Computed values

LAK ΔSCF on r²SCAN geometries predicts that an In atom (neighbours O at 2.07, 2.08 and 2.12 Å; H at 1.76 Å; nearest metal Ga at 3.28 Å; 1.76 Å from the defect) at an O vacancy holding two H (charge +2; as one H on metal and a hydroxyl; the missing O was bonded to 2 In and 1 Ga; nearest metals In at 2.1 Å, In at 2.4 Å, Ga at 2.4 Å, Ga at 3.2 Å and Zn at 3.5 Å) in non-crystalline In–Ga–Zn oxide with [In]:[Ga]:[Zn] = 3:1:2 (remark: not checked against measurements; a learned potential made the glass; without the cell's charged background, about 0.2 eV higher per unit of positive charge) has an indium 3d core-level binding energy minus its mean value in the film without defects of 0.43 eV. CCSD(T)//ωB97X-D3(BJ) predicts that gaseous InH3(OH2) (name: aquatrihydridoindium) (remark: not checked against measurements) has an ionization energy without geometry relaxation of 9.96 eV, an adiabatic ionization energy (cation is a weakly bound complex of fragments) of 8.83 eV, an adiabatic electron affinity (AEA) with the anion as a loose complex of fragments of 0.51 eV and a VDE (fragmented anion, loosely held together) of 1.64 eV. r²SCAN+rVV10 with PBEsol's Born charges and ε∞ gives a superlattice of alternating rutile TiO2 and HfO2 layers in the (001) orientation (1 and 1 cation planes in turn, stress-free, space group Cmm2, the ideal rutile cell's axes a ≤ b, single domain at 0 K and fixed strain) (remark: this method missed its lab check; the cell is polar, so this may be a frozen ferroelectric's response; undoped rutile TiO2 comes out much too soft) a smallest principal static dielectric constant εs,min of 30.3, an intermediate principal value of the static permittivity tensor of 34.0 and a largest principal zero-frequency dielectric constant of 38.4. r²SCAN+rVV10 predicts that the reaction Hf(MeCp)2Me2 → Hf(MeCp)2Me* + Me* (Hf(MeCp)2Me2 = dimethylbis(methylcyclopentadienyl)hafnium) on hydroxylated monoclinic ZrO2(-111), with 4.5 bridging OH per nm² (1.33 nm² cell) has a Bader charge of the reacting Zr atom at the transition state of 2.64 e, a Bader charge of the reacting O atom at the transition state of -1.29 e, a Bader charge of the reacting Hf atom at the transition state of 2.21 e and a Bader charge of the reacting C atom at the transition state of -0.56 e. r²SCAN molecular dynamics gives a knocked-on carbon atom in SiC (F-43m, cubic) (T = 0 K, N = 184 atoms, CN = 4 (Si), PKA direction [0.17 -1 0.01], 48° off the PKA→Si bond vector, impact parameter b = 0.7 Å to C 4.3 Å ahead) (remark: not checked against measurements; from the kinematics of one head-on collision with a free atom) a threshold Xe ion energy for any lasting displacement damage of 64.1 eV and a knock-on threshold Eth (incident electron energy, any stable defect) of 98.4 keV. rev-vdW-DF2 predicts that RuCl2(CO) adsorbed on Ru(0001) precovered with 4.9 I per nm² (1.02 nm² cell) (remark: this method missed its lab check on clean surfaces) has a formation energy E_f with respect to solid ruthenium and gaseous CH4, H2O, HCl and H2 of 0.13 eV. PBE0-D3(BJ)//ωB97X-D3(BJ) predicts that gaseous SbFCl (name: chlorofluoroantimony) (remark: not checked against measurements) has an ionization energy without geometry relaxation of 8.58 eV, a first adiabatic ionization energy of 8.49 eV and an E(neutral) − E(anion) with both at the neutral equilibrium geometry of 1.38 eV. r²SCAN with semicore states gives a Zn atom (bonded to 5 O at 1.98 to 2.21 Å) in amorphous indium zinc oxide with an atomic In:Zn ratio of 1:5 (undefected host, quenched structure no. 1) (remark: such values missed their lab check; a learned potential made the glass; the sign means little, as η is near 1) a nuclear quadrupole coupling constant C_Q of ⁶⁷Zn of -20.5 MHz. rev-vdW-DF2//r²SCAN+rVV10 gives the reaction Si-H* + SiMe3(NMe2) → Si-NMe2* + SiHMe3 (SiMe3(NMe2) = (dimethylamino)trimethylsilane) on 2×1 reconstruction of the Si0.5Ge0.5 (100) surface terminated with one hydrogen per dimerized atom (simulation cell cross-section 1.22 nm²) (remark: not checked against measurements; one random arrangement of the alloy) an E(adsorbed products) − E(separated reactants) of -0.38 eV, an overall reaction energy, separated reactants to separated products of -0.12 eV and an E_des of the gaseous product of 0.26 eV. DFT (r2SCAN) predicts that interstitial hydrogen at the Σ = 5 (310)[001] symmetrical tilt grain boundary in fluorite-type NiSi2 (most stable interstitial site, solute coverage of 1 atom per 0.92 nm²) (remark: not checked against measurements) has a segregation energy, E_seg, with the solute at an interstitial site in bulk NiSi2 as reference (negative for attraction) of -1.26 eV. RPBE//rev-vdW-DF2 predicts that Br atom transfer from adsorbed SiBrCl to the Si-terminated (112) surface of tetragonal MoSi2, leaving SiCl* (remark: not checked against measurements; the surface itself rearranges) has a reaction energy with each species adsorbed separately of -0.40 eV. ωB97M-V//ωB97X-D3(BJ) gives the gas-phase dissociation (CF3CO)2O⁻ → CF3CO2 + CF3CO⁻ (parent molecule: trifluoroacetic anhydride) (remark: not checked against measurements) a ΔE of dissociation at 0 K of 3.55 eV. ωB97M-V/SMD//B3LYP-D4 with no outer waters predicts that the aqueous equilibrium [Fe(NH2OH)(H2O)5]³⁺ + NH2OH ⇌ [Fe(NH2OH)2(H2O)4]³⁺ + H2O (ligand, in any protonation state: hydroxylamine) (remark: this method missed its lab check; the method's mean absolute error on like measurements is 8.1 log units) has a log10 of the stability constant at 25 °C of 6.1 and a standard Gibbs free energy of reaction at 25 °C of -34.9 kJ mol⁻¹. DFT (LDA) gives Y/F co-substituted rutile TiO2 (2 Ti-site Y and 2 O-site F per 8 f.u.) (most stable configuration found, fully relaxed cell, P1 symmetry, parent rutile axes a ≤ b, monodomain response at 0 K and fixed strain) (remark: the same calculation in r2SCAN+rVV10 missed its lab check; the rutile cell is partly reconstructed; undoped rutile TiO2 comes out much too soft) a large-signal permittivity along c over ±1 MV/cm of 51.7, a change in c-axis polarization on applying 1 MV/cm along c with the stiffer polarity of 4.48 μC/cm2, a capacitive energy density on charging to 1 MV/cm along +c or −c, whichever is dielectrically stiffer of 2.23 J/cm³, an induced dipole moment per unit volume at 1 MV/cm along +c or −c, whichever is dielectrically softer of 4.49 μC/cm2 and a Wst at 1 MV/cm (field along the softer of ±c) of 2.23 J/cm³. r²SCAN+rVV10 gives single Ca atom on unsupported graphene with a six-carbon pore, one hexagon in size, whose 6 pore-edge atoms are substituted by O (adsorption site, 66-atom periodic sheet) an electron work function at the surface on the atom's side of 3.23 eV. DFT (r2SCAN) predicts that a vacancy of Si next to interstitial H in alpha-quartz SiO2 (P3221) (charge -1) (remark: such values missed their lab check) has a ΔEB(O 1s) w.r.t. perfect bulk (initial-state approx., 1 atom, 3.8 Å from defect center) of -0.78 eV and a ΔEB(O 1s) w.r.t. perfect bulk (initial-state approx., 1 atom, 4.0 Å from defect center) of -1.27 eV. ωB97M-V//ωB97X-D3(BJ) predicts that the gas-phase dissociation Ag(OH)⁺ → Ag⁺ + OH (remark: not checked against measurements) has a ΔE of dissociation at 0 K of 0.91 eV. ωB97X-D3(BJ) gives the transition state of the gas-phase oxidative addition Rh(Me-amd)(CO) + NH3 → RhH(Me-amd)(NH2)(CO) (singlet path; Me-amd: N,N'-dimethylacetamidinate) a distance between the N and H atoms of the bond being broken of 1.65 angstrom, a MBO of the breaking N–H bond of 0.36, a d(Rh–N) of the forming bond of 2.02 angstrom, a Rh–N Mayer bond order (forming bond) of 0.66, a d(Rh–H) of the forming bond of 1.54 angstrom and a Rh–H Mayer bond order (forming bond) of 0.71. r²SCAN+rVV10 gives Si-substituted anatase TiO2 (1 Si on Ti sites per 8 formula units) ((101) layer biaxially strained by 0%, P-42m space group) (remark: not checked against measurements) an effective number of nearest neighbors around Si of 6, a max. Si displacement from ideal site of 0.00 angstrom and a max. O displacement from ideal site of 0.19 angstrom. PBE0-D3(BJ)/SMD//B3LYP-D4 gives Si–Sn bond cleavage in SiF3-SnH3 (a cluster model of SiGeSn) by HF in aqueous solution (extra explicit waters: 3, etchant: 1 M, mechanism: associative) (remark: this method missed its lab check) a reactant-complex free energy at 25 °C, referenced to the free reactants of 31.7 kJ mol⁻¹, a ΔG(separated reactants → TS1) for Si-F formation with 2 H transfers at 25 °C of 36.3 kJ mol⁻¹, a ΔG for forming the first intermediate, an adduct, from the separate reactants at 25 °C of 5.8 kJ mol⁻¹, a ΔG(isolated reactants → transition state 2) for cleavage of the Si–Sn bond at 25 °C of 57.4 kJ mol⁻¹, a G(INT2) − G(separated reactants) at 25 °C (bond broken, new group on the center) of 50.7 kJ mol⁻¹ and a relative Gibbs energy of IM3 at 25 °C (bond broken, new group bound to the center, separated reactants = 0) of 41.6 kJ mol⁻¹. HSE06 on r²SCAN geometries predicts that a Ga atom (bonded to 5 O; 3.32 Å from the defect) at interstitial H (charge -1; as a hydroxyl; nearest metals Ga at 2.4 Å, Ga at 2.4 Å, Ga at 2.4 Å, Ga at 2.5 Å and Ga at 2.8 Å) in non-crystalline In–Ga–Zn oxide with [In]:[Ga]:[Zn] = 1:4:1 (remark: such values missed their lab check; a learned potential made the glass; it may ionize in a larger cell; metals trap two of the electrons, and in HSE06 such forms are almost never as stable as charge +1) has a ⁷¹Ga QCC (C_Q) of 16.6 MHz. DFT (PBEsol) gives wurtzite Al0.67Sc0.33N with Ti on 6.25% of the cation sites and compensating vacancies on 2.08% of the cation sites (stress-free, one quasi-random Al28Sc16Ti3N48 cell) a static dielectric constant perpendicular to c at fixed strain of 10.77 and a static dielectric constant parallel to c at constant strain, ε∥^S of 19.40. r²SCAN+rVV10 predicts that NEt3 adsorbed on bare W(110) (associative (non-dissociative) adsorption at 0.88 nm⁻²) has a substrate deformation energy E_def,sub of 0.12 eV, a ΔE_def of the adsorbate of 0.31 eV, an interaction energy of the deformed adsorbate and surface of -1.82 eV and a ΔEc,nl on adsorption (nonlocal dispersion term) of -0.72 eV. binary-encounter-Bethe (BEB) theory on Hartree-Fock orbitals with an ωB97M-V threshold predicts that gaseous Cu(acac)(PH3) (name: (acetylacetonato)(phosphine)copper) (remark: not checked against measurements; its ionization threshold is unsure; Hartree-Fock's electronic state may differ from DFT's) has a total electron ionization cross section at 8 eV of 0.0595 Å², a total electron ionization cross section at 10 eV of 0.512 Å², a total electron ionization cross section at 12 eV of 1.08 Å², a total electron ionization cross section at 15 eV of 2.36 Å², a total electron ionization cross section at 20 eV of 6.18 Å² and a total electron ionization cross section at 30 eV of 12.4 Å².